formula & space group & case & theory & remark & result \\
\hline
SiHF$_2$* → SiF$_2$* + H* on the Mo/Si-terminated (110) surface of tetragonal MoSi$_2$ & - & - & harmonic transition-state theory on optB88-vdW//rev-vdW-DF2 & the same calculation in rev-vdW-DF2 missed its lab check on barriers; the saddle has no imaginary mode on a rigid slab; the saddle is mainly another motion than the bond's breaking & log10 k$_{fwd}$ (s⁻¹) at 200 °C 10.3; log10 k$_{fwd}$ (s⁻¹) at 300 °C 10.8; log10 k$_{fwd}$ (s⁻¹) at 400 °C 11.1; log10 of the reverse rate coefficient in s⁻¹ per surface site at 300 °C, for unit coverages of the reacting species 9.3 \\
Si0.5Ge0.5(100)-(2×1), with one H on each dimer atom & - & etch step (*Ge)(*Si)(*SiH)GeF + HF(g) + H2O(g) → (*Si)(*SiH)GeF2 + *GeH + H2O(g) (HF breaking the Ge-Ge back bond, with H2O as the proton's relay), at the Ge that starts bonded to F at 1.77, Si at 2.40, Si at 2.47 and Ge at 2.44 Å, whose 2.44 Å bond breaks, 1.22 nm² cell & HSE06-D3(BJ)//r²SCAN+rVV10 & not checked against measurements; one random arrangement of the alloy & pre-reaction coadsorption energy of the two molecules (negative values indicate binding) -0.96 eV; energy of the separated products relative to the separated reactants 0.31 eV; reaction energy from separated reactants to adsorbed products -0.02 eV; desorption energy of the gas-phase product 0.34 eV \\
interstitial H near the interface of Al2O3 on Si(001) & - & 0.1 Å into the Si from interface 1, the upper (001) face of Si against Al2O3, bonded to 1 O at charge +1, bonded to 1 Si at charge -1, Fermi level at the VBM of Si, against H2 molecules & r2SCAN & one site in one model; not checked against measurements & formation energy of the +1 charge state 0.43 eV; formation energy of the 0 charge state 0.74 eV; formation energy of the -1 charge state 1.17 eV \\
monoclinic zirconium(IV) oxide & - & $\mathrm{H_{i}}$–$\mathrm{Ta_{Zr}}$ center, charge -1, spin 1/2, about C1 symmetry, nucleus: Zr with 7 O at 2.07 to 2.26 Å, 3.53 Å from the atom with the most spin & DD-PBE0 on HSE06 geometries & hardly checked against measurements for such a metal; the isotropic part lacks core polarization & ⁹¹Zr anisotropic hyperfine coupling constant b (A∥ = a + 2b) -0.35 MHz \\
IrSi (iridium monosilicide) & No. 62 & $\mathrm{P_{i}}$ diffusion, P on the Si site with that atom kicked out in the ground state, along the fastest diffusion direction, [010] & RPBE + harmonic transition-state theory on rescaled r²SCAN geometries and vibrations & not checked against measurements; the lowest interstitial has a host atom off its site, which may take a high barrier to reach; in the undisturbed crystal it would dissolve less, bind to vacancies more strongly and perhaps move faster; one saddle of the network is mostly a move of host atoms, with an assumed prefactor; one hop wasn't confirmed by a DFT saddle, so a barrier may be higher; most of the impurity would be trapped at vacancies, so a measured diffusivity would be lower & log₁₀[D(100 °C)/(m² s⁻¹)] -21.5; log₁₀[D(400 °C)/(m² s⁻¹)] -15.1; log₁₀[D(800 °C)/(m² s⁻¹)] -12.2; diffusion E$_a$ (local Arrhenius slope, 400 °C) 1.05 eV; common logarithm of the diffusion frequency factor D₀ in m²/s at 400 °C -7.3 \\
GaAl3P4 & P-43m & Se on P's site, an ordered alloy & DD-RSH-CAM + a hydrogenic model with r²SCAN's band mass & this method missed its lab check & E(+1/0) - E$_{VBM}$ 2.31 eV; E$_{CBM}$ - E(+1/0) 0.15 eV \\
SiC (carborundum) & No. 186 & substitutional P on the C site at the C-core 90° Shockley partial in the basal plane, 4H polytype, Burgers vector 1/3⟨1-100⟩, line along ⟨11-20⟩, glide plane (0001), core structure: glide set, with the double-period reconstruction, one defect per 12.3 Å of line & r2SCAN & this method missed its lab check in Si & defect–dislocation binding energy for q = +1, positive for attraction 1.77 eV \\
cuprite (red copper oxide) & - & $\mathrm{Ca_{i}}$, most stable configuration on the diffusion path & r2SCAN & a rival form or path lies close; not checked against measurements & relaxation volume in charge state +2 with the Fermi level at the valence band maximum 9.0 Å^3; relaxation volume in charge state +2 with the Fermi level at the conduction band minimum 14.8 Å^3 \\
the gas-phase insertion RuCl4 + SiH2 → Ru(SiH2Cl)Cl3 & - & - & PW6B95-D3(BJ) on a saddle from the learned potential OrbMol-v2 & not checked against measurements; DFT didn't confirm this saddle; a ground state's spin is unsure & TS electronic energy relative to the isolated reactants (singlet surface, step 1 of 2) -42.9 kJ/mol; TS electronic energy relative to the isolated reactants (singlet surface, step 2 of 2) -318.3 kJ/mol \\
reaction Co(iPr-dad)2* → Co(iPr-dad)* + iPr-dad* on Co/Si-terminated CoSi(100) precovered with 0.6 iPr-dad per nm² & - & 1.56 nm² cell, iPr-dad: 1,4-diisopropyl-1,4-diazabutadiene & rev-vdW-DF2 & this method missed its lab check on clean surfaces' barriers; close to its periodic image, so may depend on the cell's size; a lower path may have been missed; only an estimate, as no saddle converged & E$_{TS}$ − E$_{IS}$, with the adsorbed reactant as initial state 1.75 eV \\
amorphous InGaO_x (In/Ga = 1/2) & - & Ga atom (bonded to 5 O; 3.87 Å from the defect) at an O vacancy holding one H (charge +1; as H on metal; the missing O was bonded to 3 Ga; nearest metals Ga at 1.6 Å, Ga at 2.8 Å, Ga at 2.9 Å, In at 3.1 Å and Ga at 3.5 Å) & LAK on r²SCAN geometries & such values missed their lab check; a learned potential made the glass & ⁷¹Ga quadrupolar coupling constant C_Q 11.9 MHz \\
Al8SbAs7 & F-43m & Br on Sb's site, an ordered alloy & r²SCAN with HSE06 band edges & such peaks were too low in GaN & E$_{em}$ (radiative h⁺ capture, initial charge 0) 1.08 eV \\